Simulation summary

FeI3 [R-3], on the lattice of RuI3 | vdW-DF-cx | average DOS within approximately ±0.2 eV of the Fermi level: 1.461 states/eV per atom | spin polarization around the Fermi energy: -20.61 % | largest local magnetic moment (spin contribution): 3.382 μB